{"formula": "Sn(OH)(H₂O)₅³⁺ (aq)", "case": "geometry: octahedral, multiplicity: 1", "xc": "B3LYP-D4/C-PCM with no outer waters", "O–H bond length of the H with the most positive partial charge [Å]": 0.978, "zero-point energy [kJ mol⁻¹]": 368.6, "CN(Sn)": 6}